formula & space group & system & experiment & method & shear modulus [GPa] & Young's modulus [GPa] \\
\hline
hexagonal Co2 Ir3 Ni1 & P$\bar{6}$2m & - & - & DFT (r2SCAN) & 145 & 372 \\
BaAgSb & P63/mmc & - & - & r2SCAN+rVV10 & 30 & 74 \\
tetragonal As2 Cl1 Li3 Ni2 & I4/mmm & - & - & DFT (r2SCAN) & 23 & 59 \\
orthorhombic Fe1 Ga1 & Pnma & - & - & DFT (r2SCAN) & 34 & 94 \\
rhombohedral As1 Cl1 Te1 & R3m & - & - & r2SCAN+rVV10 & 17 & 43 \\
La4Mo6O19 & I23 & - & - & DFT (r2SCAN) & 68 & 169 \\
orthorhombic Mg1 N3 Re1 & Aem2 & - & - & DFT (r2SCAN) & 24 & 54 \\
tetragonal Ca2 O2 Pb1 Sn1 Sr4 & P4/mmm & - & - & DFT (r2SCAN) & 42 & 98 \\
ReMn3Al2Ge2 & P-4m2 & - & - & DFT (r2SCAN) & 66 & 170 \\
cubic Mn4 Nb1 Zr1 & F$\bar{4}$3m & - & - & DFT (PBEsol) & 58 & 160 \\
monoclinic C5 Mn4 Y2 & C2/m & - & - & DFT (r2SCAN) & 90 & 223 \\
rhombohedral Al1 Co8 Si4 & R$\bar{3}$m & - & - & DFT (PBEsol) & 95 & 251 \\
cubic Nb1 O1 & Pm$\bar{3}$m & - & - & DFT (r2SCAN) & 159 & 395 \\
hexagonal Mo3 N4 V1 & P6$_3$mc & - & - & DFT (r2SCAN) & 187 & 466 \\
monoclinic Fe3 Ga1 K4 O8 & Cc & - & - & r2SCAN+U & 29 & 75 \\
NaFeGa4O8 & Pm & - & - & r2SCAN+U & 73 & 193 \\
orthorhombic Co2 H1 Mn1 O6 & Pmn2$_1$ & - & - & DFT (r2SCAN) & 147 & 362 \\
tetragonal Ru2 Si2 Sm1 & I4/mmm & spin-restricted & - & DFT (r2SCAN) & 88 & 221 \\
Pb2TiReO6 & C2/m & - & - & DFT (r2SCAN) & 64 & 174 \\
rhombohedral BiFeO3 & R3c & - & - & DFT (r2SCAN) & 37 & 99 \\
hexagonal Fe2 In3 O9 V1 & P6$_3$mc & - & - & r2SCAN+U & 72 & 191 \\
LaCuS2 & P3m1 & - & - & DFT (r2SCAN) & 26 & 70 \\
monoclinic Al1 O4 P1 & C2/m & - & Al1 O4 P1 (berlinite, P3121): shear modulus = 33 GPa (298 K, isotropic average, constant electric field) & DFT (r2SCAN) & 93 & 239 \\
tetragonal Co4 Ni4 Zn1 & I4/mmm & - & - & DFT (r2SCAN) & 86 & 225 \\
monoclinic Cr1 La1 O6 Ru1 Sr1 & P2$_1$ & - & - & DFT (r2SCAN) & 73 & 194 \\
B2AsP & I-42d & - & - & DFT (r2SCAN) & 155 & 349 \\
cubic Cu7 Lu1 O12 & Im$\bar{3}$ & - & - & r2SCAN+U & 96 & 249 \\
trigonal Co1 Fe2 & P$\bar{3}$m1 & - & - & DFT (r2SCAN) & 104 & 265 \\
FeNi3Al2 & P-3m1 & - & - & DFT (r2SCAN) & 46 & 127 \\
half-Heusler ThNiSn & - & - & - & DFT (r2SCAN) & 53 & 136 \\
monoclinic Mn1 N2 Sr1 & P2$_1$/c & - & - & DFT (r2SCAN) & 27 & 71 \\
LiAgFe2Te4 & I-4 & - & - & r2SCAN+rVV10 & 10 & 26 \\